Q: What does PBE0-D3(BJ) give for the gas-phase reaction Si2Cl6 + H2O → Si(SiCl3)Cl2(OH) + HCl?
A: The reaction enthalpy ΔH_r at T = 298 K is -7.8 kJ mol⁻¹ and the ΔS of reaction at T = 298 K and p = 1 bar is 14 J/(mol K).

Task: estimate the ωB97M-V//ωB97X-D3(BJ) result for the gas-phase protolysis SiBr4 + HCOOH → SiBr3OCHO + HBr.
Answer: enthalpy change of the reaction at 298 K -3.6 kJ mol⁻¹, Gibbs free energy of the products relative to the reactants at 100 °C and 1 bar -1.7 kJ mol⁻¹, Gibbs free energy of the products relative to the reactants at 200 °C and 1 bar -1.1 kJ mol⁻¹, Gibbs free energy of the products relative to the reactants at 300 °C and 1 bar -0.7 kJ mol⁻¹ and Gibbs free energy of the products relative to the reactants at 400 °C and 1 bar -0.4 kJ mol⁻¹